formula; symmetry; system; method; remark; isotropic hyperfine coupling constant a_iso for ¹¹⁵In [MHz]; axial component of the ¹¹⁵In hyperfine tensor, (A∥ − a_iso)/2 [MHz]
InGaZnO4; P2/m; vacancy of Zn next to a vacancy of Zn, Ga and Zn ordered in rows, charge -1, spin 1/2, about C1 symmetry, nucleus: In with 6 O at 2.08 to 2.27 Å, 4.67 Å from the atom with the most spin; PBEsol on HSE06 geometries; the isotropic part lacks core polarization; 2.63; 1.03
bixbyite indium sesquioxide; Ia-3; silicon–nitrogen complex (Si_In–N_O), charge +1, spin 1/2, on the In site with 6 O at a mean 2.19 Å, about C1 symmetry, nucleus: In with 1 N at 2.12 Å and 4 O at 2.17 to 2.22 Å, 2.12 Å from the atom with the most spin; DD-PBE0 on HSE06 geometries; "this charge is never the stable one; the isotropic part lacks core polarization"; -255; -3.48